Calculated properties

gas-phase reaction MoOCl4 + HOSiH2OSiH2OH → MoO(OSiH2OSiH2OH)Cl3 + HCl, path: proton relay through the neighboring OH; second reactant: a molecular model of a pair of neighbouring silanols; surface modeled: silica by transition-state theory with Eckart tunneling on PW6B95-D3(BJ)//ωB97X-D3(BJ) (remark: not checked against measurements; the direct proton transfer may be lower) => base-10 logarithm of the limiting high-pressure rate constant k_∞ in cm³ molecule⁻¹ s⁻¹ at 100 °C -18.2, base-10 logarithm of the limiting high-pressure rate constant k_∞ in cm³ molecule⁻¹ s⁻¹ at 200 °C -17.9, base-10 logarithm of the limiting high-pressure rate constant k_∞ in cm³ molecule⁻¹ s⁻¹ at 300 °C -17.7, base-10 logarithm of the limiting high-pressure rate constant k_∞ in cm³ molecule⁻¹ s⁻¹ at 400 °C -17.6
gas-phase reaction HfCpCl3 + Si(OOH)(OSiH3)3 → Hf(OOSi(OSiH3)3)Cl3 + CpH, second reactant: a molecular model of a hydroperoxide; surface modeled: silica by transition-state theory with Eckart tunneling on PW6B95-D3(BJ)//ωB97X-D3(BJ) (remark: not checked against measurements; another of the model's groups binds in the highest saddle, which may lie too low; part of the path wasn't followed, so the barrier may be higher) => base-10 logarithm of the limiting high-pressure rate constant k_∞ in cm³ molecule⁻¹ s⁻¹ at 100 °C -24.4, base-10 logarithm of the limiting high-pressure rate constant k_∞ in cm³ molecule⁻¹ s⁻¹ at 200 °C -23.1, base-10 logarithm of the limiting high-pressure rate constant k_∞ in cm³ molecule⁻¹ s⁻¹ at 300 °C -22.2, base-10 logarithm of the limiting high-pressure rate constant k_∞ in cm³ molecule⁻¹ s⁻¹ at 400 °C -21.5
gas-phase insertion MoH2Cp2 + SiF2 → MoH(SiHF2)Cp2 by transition-state theory with Eckart tunneling on r2SCAN-D4//ωB97X-D3(BJ) (remark: the same calculation in ωB97M-V missed its lab check on rates; part of the path wasn't followed, so the barrier may be higher; may be far slower at low pressure) => base-10 logarithm of the limiting high-pressure rate constant k_∞ in cm³ molecule⁻¹ s⁻¹ at 100 °C -14.5, base-10 logarithm of the limiting high-pressure rate constant k_∞ in cm³ molecule⁻¹ s⁻¹ at 200 °C -14.5, base-10 logarithm of the limiting high-pressure rate constant k_∞ in cm³ molecule⁻¹ s⁻¹ at 300 °C -14.5, base-10 logarithm of the limiting high-pressure rate constant k_∞ in cm³ molecule⁻¹ s⁻¹ at 400 °C -14.4
abstraction reaction Zn(C₂H₅)₂ + H → Zn(C₂H₄)(C₂H₅) + H₂ in the gas phase by transition-state theory with Eckart tunneling on ωB97M-V//ωB97X-D3(BJ) => base-10 logarithm of the limiting high-pressure rate constant k_∞ in cm³ molecule⁻¹ s⁻¹ at 100 °C -13.9, base-10 logarithm of the limiting high-pressure rate constant k_∞ in cm³ molecule⁻¹ s⁻¹ at 200 °C -13.2, base-10 logarithm of the limiting high-pressure rate constant k_∞ in cm³ molecule⁻¹ s⁻¹ at 300 °C -12.7, base-10 logarithm of the limiting high-pressure rate constant k_∞ in cm³ molecule⁻¹ s⁻¹ at 400 °C -12.3
the gas-phase protolysis AlH(CH3)2 + N2H4 → Al(NH2NH)(CH3)2 + H2 by transition-state theory with Eckart tunneling on CCSD(T)//ωB97X-D3(BJ) (remark: the same calculation in ωB97M-V missed its lab check on rates) => base-10 logarithm of the limiting high-pressure rate constant k_∞ in cm³ molecule⁻¹ s⁻¹ at 100 °C -15.1, base-10 logarithm of the limiting high-pressure rate constant k_∞ in cm³ molecule⁻¹ s⁻¹ at 200 °C -14.9, base-10 logarithm of the limiting high-pressure rate constant k_∞ in cm³ molecule⁻¹ s⁻¹ at 300 °C -14.7, base-10 logarithm of the limiting high-pressure rate constant k_∞ in cm³ molecule⁻¹ s⁻¹ at 400 °C -14.5
the gas-phase ligand exchange WF6 + AlH(CH3)2 → WHF5 + Al(CH3)2F by transition-state theory with Eckart tunneling on r2SCAN-D4//ωB97X-D3(BJ) (remark: not checked against measurements; overstated, as the saddle lies below the reactants) => base-10 logarithm of the limiting high-pressure rate constant k_∞ in cm³ molecule⁻¹ s⁻¹ at 100 °C -13.7, base-10 logarithm of the limiting high-pressure rate constant k_∞ in cm³ molecule⁻¹ s⁻¹ at 200 °C -13.7, base-10 logarithm of the limiting high-pressure rate constant k_∞ in cm³ molecule⁻¹ s⁻¹ at 300 °C -13.8, base-10 logarithm of the limiting high-pressure rate constant k_∞ in cm³ molecule⁻¹ s⁻¹ at 400 °C -13.7
gas-phase protolysis Ru(EtCp)2 + HCOOH → Ru(EtCp)(HCOO) + EtCpH, EtCpH: 1-ethylcyclopentadiene by transition-state theory with Eckart tunneling on ωB97M-V//ωB97X-D3(BJ) (remark: this method missed its lab check on rates) => base-10 logarithm of the limiting high-pressure rate constant k_∞ in cm³ molecule⁻¹ s⁻¹ at 100 °C -39.4, base-10 logarithm of the limiting high-pressure rate constant k_∞ in cm³ molecule⁻¹ s⁻¹ at 200 °C -34.2, base-10 logarithm of the limiting high-pressure rate constant k_∞ in cm³ molecule⁻¹ s⁻¹ at 300 °C -30.7, base-10 logarithm of the limiting high-pressure rate constant k_∞ in cm³ molecule⁻¹ s⁻¹ at 400 °C -28.3
abstraction reaction AlCl₃ + H → AlCl₂ + HCl in the gas phase by transition-state theory with Eckart tunneling on ωB97M-V//ωB97X-D3(BJ) => base-10 logarithm of the limiting high-pressure rate constant k_∞ in cm³ molecule⁻¹ s⁻¹ at 100 °C -19.7, base-10 logarithm of the limiting high-pressure rate constant k_∞ in cm³ molecule⁻¹ s⁻¹ at 200 °C -17.7, base-10 logarithm of the limiting high-pressure rate constant k_∞ in cm³ molecule⁻¹ s⁻¹ at 300 °C -16.3, base-10 logarithm of the limiting high-pressure rate constant k_∞ in cm³ molecule⁻¹ s⁻¹ at 400 °C -15.4
gas-phase reaction HfI4 + cyclo[OSiH2OSiH2OSiH2] → Hf(OSiH2OSiH2OSiH2I)I3, second reactant: a molecular model of a siloxane ring of three Si; surface modeled: silica by transition-state theory with Eckart tunneling on r2SCAN-D4//ωB97X-D3(BJ) (remark: not checked against measurements) => base-10 logarithm of the limiting high-pressure rate constant k_∞ in cm³ molecule⁻¹ s⁻¹ at 100 °C -24.5, base-10 logarithm of the limiting high-pressure rate constant k_∞ in cm³ molecule⁻¹ s⁻¹ at 200 °C -22.4, base-10 logarithm of the limiting high-pressure rate constant k_∞ in cm³ molecule⁻¹ s⁻¹ at 300 °C -21.0, base-10 logarithm of the limiting high-pressure rate constant k_∞ in cm³ molecule⁻¹ s⁻¹ at 400 °C -20.0
reaction GaF₃(g) + SiH₄(g) → Ga(SiH₃)F₂(g) + HF(g) by transition-state theory with Eckart tunneling on PBE0-D3(BJ)//ωB97X-D3(BJ) (remark: not checked against measurements) => base-10 logarithm of the limiting high-pressure rate constant k_∞ in cm³ molecule⁻¹ s⁻¹ at 100 °C -25.3, base-10 logarithm of the limiting high-pressure rate constant k_∞ in cm³ molecule⁻¹ s⁻¹ at 200 °C -22.6, base-10 logarithm of the limiting high-pressure rate constant k_∞ in cm³ molecule⁻¹ s⁻¹ at 300 °C -20.7, base-10 logarithm of the limiting high-pressure rate constant k_∞ in cm³ molecule⁻¹ s⁻¹ at 400 °C -19.4
abstraction Zn(CH₃)₂(g) + CH₃(g) → Zn(CH₂)(CH₃)(g) + CH₄(g) by transition-state theory with Eckart tunneling on PBE0-D3(BJ)//ωB97X-D3(BJ) => base-10 logarithm of the limiting high-pressure rate constant k_∞ in cm³ molecule⁻¹ s⁻¹ at 100 °C -16.7, base-10 logarithm of the limiting high-pressure rate constant k_∞ in cm³ molecule⁻¹ s⁻¹ at 200 °C -15.9, base-10 logarithm of the limiting high-pressure rate constant k_∞ in cm³ molecule⁻¹ s⁻¹ at 300 °C -15.3, base-10 logarithm of the limiting high-pressure rate constant k_∞ in cm³ molecule⁻¹ s⁻¹ at 400 °C -14.8
gas-phase reaction Al(CH3)3 + Si(NH2)(OSiH3)3 → Al(NHSi(OSiH3)3)(CH3)2 + CH4, second reactant: a molecular model of an amino group on oxide; surface modeled: silicon oxynitride by transition-state theory with Eckart tunneling on r2SCAN-D4//ωB97X-D3(BJ) (remark: not checked against measurements) => base-10 logarithm of the limiting high-pressure rate constant k_∞ in cm³ molecule⁻¹ s⁻¹ at 100 °C -15.5, base-10 logarithm of the limiting high-pressure rate constant k_∞ in cm³ molecule⁻¹ s⁻¹ at 200 °C -15.7, base-10 logarithm of the limiting high-pressure rate constant k_∞ in cm³ molecule⁻¹ s⁻¹ at 300 °C -15.8, base-10 logarithm of the limiting high-pressure rate constant k_∞ in cm³ molecule⁻¹ s⁻¹ at 400 °C -15.8
the gas-phase silylation SiH(CH3)3 + Si2H6 → CH3SiH(CH3)SiH3 + SiH3CH3 by transition-state theory with Eckart tunneling on CCSD(T)//ωB97X-D3(BJ) (remark: not checked against measurements) => base-10 logarithm of the limiting high-pressure rate constant k_∞ in cm³ molecule⁻¹ s⁻¹ at 100 °C -65.7, base-10 logarithm of the limiting high-pressure rate constant k_∞ in cm³ molecule⁻¹ s⁻¹ at 200 °C -54.9, base-10 logarithm of the limiting high-pressure rate constant k_∞ in cm³ molecule⁻¹ s⁻¹ at 300 °C -47.9, base-10 logarithm of the limiting high-pressure rate constant k_∞ in cm³ molecule⁻¹ s⁻¹ at 400 °C -43.0
homogeneous gas reaction in which MoBr₄ and Si₂H₆ swap ligands to yield MoHBr₃ and SiH₃SiH₂Br by transition-state theory with Eckart tunneling on PW6B95-D3(BJ)//ωB97X-D3(BJ) (remark: not checked against measurements) => base-10 logarithm of the limiting high-pressure rate constant k_∞ in cm³ molecule⁻¹ s⁻¹ at 100 °C -25.6, base-10 logarithm of the limiting high-pressure rate constant k_∞ in cm³ molecule⁻¹ s⁻¹ at 200 °C -23.1, base-10 logarithm of the limiting high-pressure rate constant k_∞ in cm³ molecule⁻¹ s⁻¹ at 300 °C -21.4, base-10 logarithm of the limiting high-pressure rate constant k_∞ in cm³ molecule⁻¹ s⁻¹ at 400 °C -20.2
gas-phase reaction Si(CH3)3(N(CH3)2) + Si(OH)(OSiH3)3 → Si(CH3)3(OSi(OSiH3)3) + HN(CH3)2, second reactant: a molecular model of a lone silanol; surface modeled: silica by transition-state theory with Eckart tunneling on PW6B95-D3(BJ)//ωB97X-D3(BJ) (remark: not checked against measurements) => base-10 logarithm of the limiting high-pressure rate constant k_∞ in cm³ molecule⁻¹ s⁻¹ at 100 °C -21.4, base-10 logarithm of the limiting high-pressure rate constant k_∞ in cm³ molecule⁻¹ s⁻¹ at 200 °C -20.7, base-10 logarithm of the limiting high-pressure rate constant k_∞ in cm³ molecule⁻¹ s⁻¹ at 300 °C -20.3, base-10 logarithm of the limiting high-pressure rate constant k_∞ in cm³ molecule⁻¹ s⁻¹ at 400 °C -19.9
the gas-phase oxidative addition Ru(CO)3 + NH3 → RuH(NH2)(CO)3 by transition-state theory with Eckart tunneling on CCSD(T)//ωB97X-D3(BJ) (remark: the same calculation in ωB97M-V missed its lab check on rates; overstated, as the saddle lies below the reactants; may be far slower at low pressure; its basis overbinds saddles with such heavy atoms, so the barrier is probably too low) => base-10 logarithm of the limiting high-pressure rate constant k_∞ in cm³ molecule⁻¹ s⁻¹ at 100 °C -9.5, base-10 logarithm of the limiting high-pressure rate constant k_∞ in cm³ molecule⁻¹ s⁻¹ at 200 °C -10.2, base-10 logarithm of the limiting high-pressure rate constant k_∞ in cm³ molecule⁻¹ s⁻¹ at 300 °C -10.8, base-10 logarithm of the limiting high-pressure rate constant k_∞ in cm³ molecule⁻¹ s⁻¹ at 400 °C -11.2
the gas-phase insertion SiH3N(CH3)2 + SiCl2 → CH3N(CH3)SiH2SiHCl2 by transition-state theory with Eckart tunneling on ωB97M-V//ωB97X-D3(BJ) (remark: this method missed its lab check on rates; may be far slower at low pressure) => base-10 logarithm of the limiting high-pressure rate constant k_∞ in cm³ molecule⁻¹ s⁻¹ at 100 °C -21.1, base-10 logarithm of the limiting high-pressure rate constant k_∞ in cm³ molecule⁻¹ s⁻¹ at 200 °C -19.8, base-10 logarithm of the limiting high-pressure rate constant k_∞ in cm³ molecule⁻¹ s⁻¹ at 300 °C -19.0, base-10 logarithm of the limiting high-pressure rate constant k_∞ in cm³ molecule⁻¹ s⁻¹ at 400 °C -18.4
gas-phase reaction Si(CH3)3(N(CH3)2) + Si(OH)2(OSiH3)2 → Si(CH3)3(OSi(OH)(OSiH3)2) + HN(CH3)2, second reactant: a molecular model of a geminal silanol; surface modeled: silica by transition-state theory with Eckart tunneling on PBE0-D3(BJ)//ωB97X-D3(BJ) (remark: not checked against measurements) => base-10 logarithm of the limiting high-pressure rate constant k_∞ in cm³ molecule⁻¹ s⁻¹ at 100 °C -21.4, base-10 logarithm of the limiting high-pressure rate constant k_∞ in cm³ molecule⁻¹ s⁻¹ at 200 °C -20.7, base-10 logarithm of the limiting high-pressure rate constant k_∞ in cm³ molecule⁻¹ s⁻¹ at 300 °C -20.2, base-10 logarithm of the limiting high-pressure rate constant k_∞ in cm³ molecule⁻¹ s⁻¹ at 400 °C -19.8
the gas-phase protolysis TiI4 + (CH3)2NNH2 → Ti(CH3N(CH3)NH)I3 + HI by transition-state theory with Eckart tunneling on PBE0-D3(BJ)//ωB97X-D3(BJ) (remark: the same calculation in ωB97M-V missed its lab check on rates; overstated, as the saddle lies below the reactants) => base-10 logarithm of the limiting high-pressure rate constant k_∞ in cm³ molecule⁻¹ s⁻¹ at 100 °C -13.9, base-10 logarithm of the limiting high-pressure rate constant k_∞ in cm³ molecule⁻¹ s⁻¹ at 200 °C -14.2, base-10 logarithm of the limiting high-pressure rate constant k_∞ in cm³ molecule⁻¹ s⁻¹ at 300 °C -14.4, base-10 logarithm of the limiting high-pressure rate constant k_∞ in cm³ molecule⁻¹ s⁻¹ at 400 °C -14.5
the gas-phase protolysis Ni(CH2CHCH2)Cp + CH3OH → Ni(CH2CHCH2)(CH3O) + CpH by transition-state theory with Eckart tunneling on PW6B95-D3(BJ)//ωB97X-D3(BJ) (remark: the same calculation in ωB97M-V missed its lab check on rates) => base-10 logarithm of the limiting high-pressure rate constant k_∞ in cm³ molecule⁻¹ s⁻¹ at 100 °C -27.8, base-10 logarithm of the limiting high-pressure rate constant k_∞ in cm³ molecule⁻¹ s⁻¹ at 200 °C -24.7, base-10 logarithm of the limiting high-pressure rate constant k_∞ in cm³ molecule⁻¹ s⁻¹ at 300 °C -22.9, base-10 logarithm of the limiting high-pressure rate constant k_∞ in cm³ molecule⁻¹ s⁻¹ at 400 °C -21.6
gas-phase protolysis CoCp2 + N2H4 → Co(NH2NH)Cp + CpH by transition-state theory with Eckart tunneling on ωB97M-V//ωB97X-D3(BJ) (remark: this method missed its lab check on rates) => base-10 logarithm of the limiting high-pressure rate constant k_∞ in cm³ molecule⁻¹ s⁻¹ at 100 °C -31.7, base-10 logarithm of the limiting high-pressure rate constant k_∞ in cm³ molecule⁻¹ s⁻¹ at 200 °C -27.9, base-10 logarithm of the limiting high-pressure rate constant k_∞ in cm³ molecule⁻¹ s⁻¹ at 300 °C -25.5, base-10 logarithm of the limiting high-pressure rate constant k_∞ in cm³ molecule⁻¹ s⁻¹ at 400 °C -23.7
abstraction ZrF₄(g) + SiH₃(g) → ZrF₃(g) + SiH₃F(g) by transition-state theory with Eckart tunneling on PBE0-D3(BJ)//ωB97X-D3(BJ) (remark: not checked against measurements) => base-10 logarithm of the limiting high-pressure rate constant k_∞ in cm³ molecule⁻¹ s⁻¹ at 100 °C -17.4, base-10 logarithm of the limiting high-pressure rate constant k_∞ in cm³ molecule⁻¹ s⁻¹ at 200 °C -16.4, base-10 logarithm of the limiting high-pressure rate constant k_∞ in cm³ molecule⁻¹ s⁻¹ at 300 °C -15.7, base-10 logarithm of the limiting high-pressure rate constant k_∞ in cm³ molecule⁻¹ s⁻¹ at 400 °C -15.2
homogeneous gas reaction in which WOCl₄ and AlH₃ swap ligands to yield WH(O)Cl₃ and AlH₂Cl by transition-state theory with Eckart tunneling on PBE0-D3(BJ)//ωB97X-D3(BJ) (ωB97X-V for some structures) (remark: not checked against measurements; in ωB97M-V at 300 °C it's limited by collisions, so only an upper bound; overstated, as the saddle lies below the reactants) => base-10 logarithm of the limiting high-pressure rate constant k_∞ in cm³ molecule⁻¹ s⁻¹ at 100 °C -9.4, base-10 logarithm of the limiting high-pressure rate constant k_∞ in cm³ molecule⁻¹ s⁻¹ at 200 °C -9.3, base-10 logarithm of the limiting high-pressure rate constant k_∞ in cm³ molecule⁻¹ s⁻¹ at 300 °C -9.3, base-10 logarithm of the limiting high-pressure rate constant k_∞ in cm³ molecule⁻¹ s⁻¹ at 400 °C -9.3
the gas-phase ligand exchange Ru(C2H5)Cp(CO)2 + Al(CH3)2Cl → RuCpCl(CO)2 + Al(C2H5)(CH3)2 by transition-state theory with Eckart tunneling on ωB97M-V//ωB97X-D3(BJ) (remark: not checked against measurements) => base-10 logarithm of the limiting high-pressure rate constant k_∞ in cm³ molecule⁻¹ s⁻¹ at 100 °C -31.8, base-10 logarithm of the limiting high-pressure rate constant k_∞ in cm³ molecule⁻¹ s⁻¹ at 200 °C -28.4, base-10 logarithm of the limiting high-pressure rate constant k_∞ in cm³ molecule⁻¹ s⁻¹ at 300 °C -26.2, base-10 logarithm of the limiting high-pressure rate constant k_∞ in cm³ molecule⁻¹ s⁻¹ at 400 °C -24.6
gas-phase abstraction Ni(tmeda)Cl2 + CH3 → Ni(tmeda)Cl + CH3Cl, tmeda: tetramethylethylenediamine by transition-state theory with Eckart tunneling on PBE0-D3(BJ)//ωB97X-D3(BJ) (remark: not checked against measurements; spin-contaminated; a far lower saddle may exist) => base-10 logarithm of the limiting high-pressure rate constant k_∞ in cm³ molecule⁻¹ s⁻¹ at 100 °C -22.7, base-10 logarithm of the limiting high-pressure rate constant k_∞ in cm³ molecule⁻¹ s⁻¹ at 200 °C -20.8, base-10 logarithm of the limiting high-pressure rate constant k_∞ in cm³ molecule⁻¹ s⁻¹ at 300 °C -19.6, base-10 logarithm of the limiting high-pressure rate constant k_∞ in cm³ molecule⁻¹ s⁻¹ at 400 °C -18.7
gas-phase reaction MoOF4 + SiF(OH)(OSiH3)2 → Mo(OSiF(OSiH3)2)(OH)F4, second reactant: a molecular model of a silanol beside a fluoride; surface modeled: silica by transition-state theory with Eckart tunneling on r2SCAN-D4//ωB97X-D3(BJ) (remark: not checked against measurements) => base-10 logarithm of the limiting high-pressure rate constant k_∞ in cm³ molecule⁻¹ s⁻¹ at 100 °C -25.1, base-10 logarithm of the limiting high-pressure rate constant k_∞ in cm³ molecule⁻¹ s⁻¹ at 200 °C -23.4, base-10 logarithm of the limiting high-pressure rate constant k_∞ in cm³ molecule⁻¹ s⁻¹ at 300 °C -22.2, base-10 logarithm of the limiting high-pressure rate constant k_∞ in cm³ molecule⁻¹ s⁻¹ at 400 °C -21.4
abstraction NiCl₂(g) + CH₃(g) → NiCl(g) + CH₃Cl(g) by transition-state theory with Eckart tunneling on CCSD(T)//ωB97X-D3(BJ) (remark: not checked against measurements; overstated, as the saddle lies below the reactants; its basis overbinds saddles with such heavy atoms, so the barrier is probably too low) => base-10 logarithm of the limiting high-pressure rate constant k_∞ in cm³ molecule⁻¹ s⁻¹ at 100 °C -11.7, base-10 logarithm of the limiting high-pressure rate constant k_∞ in cm³ molecule⁻¹ s⁻¹ at 200 °C -11.2, base-10 logarithm of the limiting high-pressure rate constant k_∞ in cm³ molecule⁻¹ s⁻¹ at 300 °C -10.9, base-10 logarithm of the limiting high-pressure rate constant k_∞ in cm³ molecule⁻¹ s⁻¹ at 400 °C -10.7
reaction of GeH₄ with N₂H₄ to form GeH₃NHNH₂ and H₂ in the gas phase by transition-state theory with Eckart tunneling on CCSD(T)//ωB97X-D3(BJ) (remark: the same calculation in ωB97M-V missed its lab check on rates; its basis overbinds saddles with such heavy atoms, so the barrier is probably too low) => base-10 logarithm of the limiting high-pressure rate constant k_∞ in cm³ molecule⁻¹ s⁻¹ at 100 °C -40.5, base-10 logarithm of the limiting high-pressure rate constant k_∞ in cm³ molecule⁻¹ s⁻¹ at 200 °C -34.7, base-10 logarithm of the limiting high-pressure rate constant k_∞ in cm³ molecule⁻¹ s⁻¹ at 300 °C -30.8, base-10 logarithm of the limiting high-pressure rate constant k_∞ in cm³ molecule⁻¹ s⁻¹ at 400 °C -28.0
gas-phase protolysis Ir(MeCp)(cod) + HI → Ir(cod)I + MeCpH, MeCpH: 1-methylcyclopentadiene, cod: 1,5-cyclooctadiene by transition-state theory with Eckart tunneling on PW6B95-D3(BJ)//ωB97X-D3(BJ) (remark: the same calculation in ωB97M-V missed its lab check on rates) => base-10 logarithm of the limiting high-pressure rate constant k_∞ in cm³ molecule⁻¹ s⁻¹ at 100 °C -22.2, base-10 logarithm of the limiting high-pressure rate constant k_∞ in cm³ molecule⁻¹ s⁻¹ at 200 °C -20.5, base-10 logarithm of the limiting high-pressure rate constant k_∞ in cm³ molecule⁻¹ s⁻¹ at 300 °C -19.4, base-10 logarithm of the limiting high-pressure rate constant k_∞ in cm³ molecule⁻¹ s⁻¹ at 400 °C -18.6
abstraction MoO₂I₂(g) + CH₃(g) → MoO₂I(g) + CH₃I(g) by transition-state theory with Eckart tunneling on CCSD(T)//ωB97X-D3(BJ) (remark: not checked against measurements; part of the path wasn't followed, so the barrier may be higher; its basis overbinds saddles with such heavy atoms, so the barrier is probably too low) => base-10 logarithm of the limiting high-pressure rate constant k_∞ in cm³ molecule⁻¹ s⁻¹ at 100 °C -16.3, base-10 logarithm of the limiting high-pressure rate constant k_∞ in cm³ molecule⁻¹ s⁻¹ at 200 °C -15.5, base-10 logarithm of the limiting high-pressure rate constant k_∞ in cm³ molecule⁻¹ s⁻¹ at 300 °C -14.9, base-10 logarithm of the limiting high-pressure rate constant k_∞ in cm³ molecule⁻¹ s⁻¹ at 400 °C -14.5
abstraction reaction SiH₂Cl₂ + H → SiH₂Cl + HCl in the gas phase by transition-state theory with Eckart tunneling on PW6B95-D3(BJ)//ωB97X-D3(BJ) (remark: part of the path wasn't followed, so the barrier may be higher) => base-10 logarithm of the limiting high-pressure rate constant k_∞ in cm³ molecule⁻¹ s⁻¹ at 100 °C -16.6, base-10 logarithm of the limiting high-pressure rate constant k_∞ in cm³ molecule⁻¹ s⁻¹ at 200 °C -15.2, base-10 logarithm of the limiting high-pressure rate constant k_∞ in cm³ molecule⁻¹ s⁻¹ at 300 °C -14.4, base-10 logarithm of the limiting high-pressure rate constant k_∞ in cm³ molecule⁻¹ s⁻¹ at 400 °C -13.7
gas-phase oxidative addition of Si₂H₆ to RhCl(PF₃)₂ to form Rh(SiH₃)₂Cl(PF₃)₂ by transition-state theory with Eckart tunneling on r2SCAN-D4//ωB97X-D3(BJ) (remark: the same calculation in ωB97M-V missed its lab check on rates; in ωB97M-V at 300 °C it's limited by collisions, so only an upper bound; overstated, as the saddle lies below the reactants; may be far slower at low pressure) => base-10 logarithm of the limiting high-pressure rate constant k_∞ in cm³ molecule⁻¹ s⁻¹ at 100 °C -9.5, base-10 logarithm of the limiting high-pressure rate constant k_∞ in cm³ molecule⁻¹ s⁻¹ at 200 °C -9.5, base-10 logarithm of the limiting high-pressure rate constant k_∞ in cm³ molecule⁻¹ s⁻¹ at 300 °C -9.4, base-10 logarithm of the limiting high-pressure rate constant k_∞ in cm³ molecule⁻¹ s⁻¹ at 400 °C -9.4